Compound, Space group, System, Functional, Remark, Result
ordered SnPtS3.5Te0.5, Cm, -, GGA-PBEsol, -, E_f -0.43 eV/atom
Pd3AgCu2, P-3m1, +3.6% shear strain between [11-20] and [0001], GGA-PBEsol, -, density of states N(E) averaged over approximately EF ± 0.2 eV 0.485 states/eV per atom; energy difference ΔE with respect to the unstrained lattice 2.972 meV per atom; τ_shear 1.907 GPa
BaCu2GeSe4, I222, -0.75% biaxial strain in the (001) plane, r2SCAN+rVV10, -, V/N 25.1 Å³/atom
BeF6NaRb2, Fm-3m, -, LAK, doubtful: it includes the strain energy of another functional's geometry, E_f -2.85 eV/atom